Q: What does DD-PBE0 give for an O vacancy in amorphous InGaZnO4 of low density (5.24 g/cm³) (168-atom sample no. 3) (remark: a learned potential made the glass; not checked against measurements; corrected for the glass's own relaxation)?
A: The +2/0 transition level depth below the conduction band edge, from the global-minimum site of each charge state is 0.34 eV.